## Ta₂NiRh in I4/mmm, No. 139
r2SCAN results
optical absorption per unit volume of a small spherical particle in water between 400 and 700 nm: 13 μm²/μm³
optical absorption per unit volume of a small spherical particle in water between 700 and 1350 nm: 4.2 μm²/μm³

## Pd2PtIn in Pmmn
r2SCAN results
electric field gradient (EFG) Vzz at palladium nuclei: 2.00 ×10²¹ V/m²
ηQ(Pd): 0.73
Pd quadrupolar coupling magnitude: 31.9 MHz
highest nuclear quadrupole resonance frequency of palladium: 8.82 MHz
electric field gradient (EFG) Vzz at indium nuclei: -1.43 ×10²¹ V/m²
ηQ(In): 0.44

## C₆H₂₀N₄Si in P1̄, No. 2
r2SCAN+rVV10 shifted to the HSE06 gap results
refractive index (589 nm, 34° from c): 1.57
refractive index at 589 nm in a direction 46° from the a axis: 1.59
refractive index at 589 nm in a direction 34° from the b axis: 1.60

## Al₄SiO₈ in C2/m, No. 12
r2SCAN results
C46: 0.8 GPa

## SrSn2 in R-3m
r2SCAN results
remark: metallic, and in good metals electrons carry most of the heat
B/G: 1.39
longitudinal speed of sound: 3.79 km s⁻¹
S-wave velocity VS: 2.30 km s⁻¹
average sound velocity: 2.54 km s⁻¹
characteristic Debye temperature Θ: 232 K
κph,min: 0.44 W/m·K

## La₂Sb₂TeS in P4mm, No. 99
r2SCAN+rVV10 results
ε″ (interband, 0.5 eV): 1.3
ε″ (interband, 0.75 eV): 1.1
ε″ (interband, 1 eV): 13
ε″ (interband, 1.25 eV): 10
ε″ (interband, 1.5 eV): 5.2
ε″ (interband, 2 eV): 3.8

## BaBiZnF₇ in P2₁/c, No. 14
HSE06 results
calculated energy gap: 6.72 eV

## Sc3Rh5 in Cmmm
r2SCAN results
ρλ along the worst axis: 15.5 ×10⁻¹⁶ Ω m²

## Tl₂GeSe₂S in C2/m, No. 12
r2SCAN+rVV10 results
S quadrupolar coupling magnitude: 23.9 MHz
highest nuclear quadrupole resonance frequency of sulfur: 12.6 MHz

## RbBiF₄ in Pmmn, No. 59
r2SCAN shifted to the HSE06 gap with spin–orbit coupling results
real part of the refractive index for E ∥ a at 589 nm: 1.67
n (E ∥ b, λ = 589 nm): 1.67
index of refraction for c-polarized light (589 nm): 1.65

## RbCrSnCl6 in P312
r2SCAN+U+rVV10 results
average volume per atom: 30.7 Å³/atom

## Cu₂Ta₄O₁₁ in C2/c, No. 15
r2SCAN results
calculated min. direct gap (incl. SOC): 1.61 eV

## C₉H₇N₃OS in P1̄, No. 2
r2SCAN+rVV10 shifted to the HSE06 gap results
calculated offset of the absorption onset above the band gap: 0.05 eV
lowest photon energy with direct absorption coefficient α_dir ≥ 10 μm⁻¹: 3.11 eV
direct absorption coefficient at 589 nm: 0.00 per μm
η_max of an ideal 0.5 μm thick solar cell (direct transitions only): 3.1 %

## NpBPO in Pmc2₁, No. 26
r2SCAN results
ρλ along the worst axis: 367 ×10⁻¹⁶ Ω m²

## FrTlSb in C2/m, No. 12
r2SCAN+rVV10 results
electron effective mass m*: 0.35 m₀

## CaY₂In₃ in P4/mmm, No. 123
r2SCAN results
formation enthalpy: -0.59 eV/atom

## C₁₀H₁₂N₂O₁₀Zn₂ in P2₁/c, No. 14
r2SCAN+rVV10 shifted to the HSE06 gap results
zero-frequency electronic refractive index: 1.64
electronic contribution to the dielectric constant: 2.68
589 nm refractive index: 1.66
Δn(λ → ∞): 0.081
double refraction for 589 nm light: 0.088
Abbe number: 43

## K₃NaPu₂O₉ in P3̄m1, No. 164
r2SCAN+U results
formation enthalpy: -2.25 eV/atom

## CdZnGe₂P₄ in I4̄, No. 82
r2SCAN results
n(Cd 4d) per atom summed over filled states: 10
Cd 4d-band center vs. VBM (occupied states): -8.39 eV
n(Zn 3d) per atom summed over filled states: 10
Zn 3d-band center vs. VBM (occupied states): -6.87 eV
n(Ge 4s) per atom summed over filled states: 1.3
Ge 4s-band center vs. VBM (occupied states): -9.94 eV

## ZnGa6Al in Amm2
r2SCAN results
L*: 93
redness (a*): -1
b* value: -2
C* (CIELAB color): 2

## NbCo4Zn in F-43m
r2SCAN results
DOS(EF): 1.14 per eV per atom

## La₆YAl in P4/mmm, No. 123
r2SCAN results
DOS(EF): 1.23 per eV per atom

## Fe₃Te₃O₉(TeO₃) in P2₁/c, No. 14
r2SCAN+U results
energy separation to the next valence band of the same spin: 0.00 eV

## Nb₄BBi₂ in I4/m, No. 87
r2SCAN results
average volume per atom: 19.1 Å³/atom

## CSO3ClF3 in P21/c
r2SCAN+rVV10 results
average Bader charge of C: 2.55 e
average Bader charge of S: 3.41 e
average Bader charge of Cl: -0.16 e
average Bader charge of O: -1.27 e
average Bader charge of F: -0.66 e

## PtCuZn₃ in C2/c, No. 15
r2SCAN results
DOS(EF): 0.29 per eV per atom

## Rb₃GdSi₂O₇ in P6₃/mmc, No. 194
r2SCAN results
in-plane (ab) electron effective mass: 0.60 m₀
electron effective mass along the c axis: 0.50 m₀

## Mg₂Mn₃ScS₈ in C2/m, No. 12
r2SCAN results
electric field gradient (EFG) Vzz at magnesium nuclei: 0.42 ×10²¹ V/m²
ηQ(Mg): 0.51
Mg quadrupolar coupling magnitude: 2.02 MHz
highest nuclear quadrupole resonance frequency of magnesium: 0.580 MHz
electric field gradient (EFG) Vzz at scandium nuclei: -1.34 ×10²¹ V/m²
ηQ(Sc): 0.12

## RbTl₂MnI₆ in P1, No. 1
r2SCAN+U+rVV10 results
Tl 6s projected DOS at the Fermi level (states/eV per Tl atom): 0.22
Tl 6p projected DOS at the Fermi level (states/eV per Tl atom): 0.022
Mn 3d projected DOS at the Fermi level (states/eV per Mn atom): 0.022
I 5p projected DOS at the Fermi level (states/eV per I atom): 0.19

## TmV₆Sn₆ in P6/mmm, No. 191
r2SCAN results
n(Sn 5p) per atom summed over filled states: 2.9
band center ε_5p − EF of occupied Sn states: -3.03 eV

## Y₄RhS₃ in Cmmm, No. 65
r2SCAN results
real permittivity ε′ at 633 nm: 5.6
ε2 at 633 nm: 5.2

## Cu₅P in C2/m, No. 12
r2SCAN results
closest Cu–P contact distance: 2.50 Å
distance between nearest copper atoms: 2.51 Å